Task: estimate the r2SCAN+rVV10 result for a full inhibitor layer of 3-hexyne (bound by hexyne + H* → C6H11*) on H-terminated Si(100)-(2×1), one H per surface dimer atom (grafting density 3.4 molecules/nm², 1.18 nm² simulation cell) (remark: this layer may not form).
Answer: mean length of the C-Si bonds to the surface 1.88 Å, mean Bader charge of a molecule's largest adsorbed fragment -0.72 e and change in the cell's dipole moment from the uninhibited surface (positive if its positive end points outward) 0.62 e Å

Task: estimate the LAK on r2SCAN geometries result for an In atom (bonded to 5 O; 3.48 Å from the defect) at an O vacancy holding two H (charge 0; as two H on metals; the missing O was bonded to 1 In and 3 Zn; nearest metals Zn at 1.9 Å, In at 2.0 Å, Zn at 2.1 Å, Zn at 2.9 Å and Zn at 3.1 Å) in reduced-density amorphous InGaZnO4 (ρ = 4.75 g cm⁻³) (remark: such values missed their lab check, which had only other elements; a learned potential made the glass).
Answer: quadrupole coupling C_Q of ¹¹⁵In 236 MHz